{"compound": "α-cristobalite SiO2(101) with a single-silanol density of 4.9 nm⁻²", "system": "band of the O-H stretch of weakly hydrogen-bonded OH bonded to Si (the lower in wavenumber of 2 such; 2 modes per cell) at the reacting site before the step O-HfCl3* + Me2NNH2 → O-HfCl2(NHNMe2)* + HCl (earlier: HfCl4 binds at O-H and loses Cl as HCl), 1.6 nm² surface cell", "method": "rev-vdW-DF2", "average length of the stretching bonds [Å]": 0.979}